When cubic BN (F-43m) with C/(C+B) = 6.25% (5.3×10²¹ cm⁻³) (neutral dopant in a 3m configuration, repeated periodically, cell clamped at the dopant-free r2SCAN lattice, SO coupling ignored) is calculated with HSE06 on r2SCAN geometries (remark: not checked against measurements; the valence band edge is ill-defined), the mean energy of the minority-spin C p level in the conduction band (above the valence band edge) is 6.27 eV, the bottom of the minority-spin C p level in the conduction band (above the valence band edge) is 6.03 eV, the top of the minority-spin C p level in the conduction band (above the valence band edge) is 6.49 eV, the filling of the minority-spin C p level in the conduction band is 0.0 % and the share on C of the minority-spin C p level in the conduction band is 42 %.